DFT results

Within r²SCAN shifted to the HSE06 gap, BaZnSbH [P3m1] is found to have a zero-frequency electronic refractive index of 3.07, an electronic contribution to the dielectric constant of 9.43, a refractive index at a wavelength of 589 nm of 4.06, an optical birefringence (λ → ∞) of 0.416, an optical birefringence at 589 nm of 1.203 and an absorption threshold for vertical transitions at α = 1 μm⁻¹ of 1.99 eV.
Within r²SCAN, EuAgP4O12 [P2_1/c] is found to have a V_zz(Ag) of 3.72 ×10²¹ V/m² and an EFG asymmetry parameter η at the Ag site of 0.57.